First-principles data

We ran EAM (force field) on monoclinic intermetallic Ti3Co6Ni2Pt in C2/m, #12 and found that its transverse speed of sound in a polycrystal is 2.485 km/s and its elastic Debye temperature is 355.5 K.
We ran DFT-PBEsol on hexagonal C2SiTi2V in P6_3mc, #186 and found that its energy of formation is -0.83 eV/atom.
We ran DFT-PBEsol on tetragonal cesium ytterbium chloride (Cs2YbCl4) in I4/mmm, #139 ((001) in-plane biaxial strain of +1.5%) (remark: doubtful) and found that its volume is 34.5 Å³/atom.
We ran evGW@r2SCAN on Cs3KLi4O4 in P1 and found that its theoretical smallest direct gap is 3.818 eV.
We ran DFT-r2SCAN on trigonal intermetallic Pd2Zn3 in P-3m1, #164 and found that its density is 8.576 g/cm³, its mean distance to the nearest neighbour is 2.529 Å, its lattice constant a is 4.218 Å, its lattice constant c is 5.140 Å and its mean distance from the Zn site to its first shell of neighbours is 2.747 Å.
We ran WC on rhombohedral BiFTe in R-3m, #166 and found that its theoretical band gap is 0.47 eV.
When orthorhombic intermetallic YCo in Cmcm, #63 (in the YGe lattice) is calculated with optB88-vdW+SOC, the density of states within about 0.2 eV of the Fermi level is 1.076 states/eV per atom, the largest spin moment on one atom is 0.688 μB and the largest orbital moment on one atom, in size is 0.042 μB.
When trigonal cobalt gallium germanide (Co2Ga2Ge) in P-3m1, #164 is calculated with DFT-r2SCAN, the lowest optical phonon at the zone centre (negative if imaginary) is 143.6 cm⁻¹.
We ran SevenNet-0 (machine-learned potential) on HfCrSi2C4 in P3m1 and found that its energy of formation is -0.09 eV/atom.
When hexagonal Ca2Cu2GeSi in P-6m2, #187 is calculated with DFT-HSE06 (remark: doubtful: it relaxed to a cell whose proportions differ from the given one's by over 8%; without LO-TO splitting), the top optical phonon is 312 cm-1.
When HfAuIn in F-43m (+2% biaxial strain in the (001) plane) is calculated with MS0, the volume is 22.1 Å³/atom.
When trigonal AlAsSeSi in P3m1, #156 is calculated with r2SCAN+D3(BJ), the energy of formation is -0.46 eV/atom.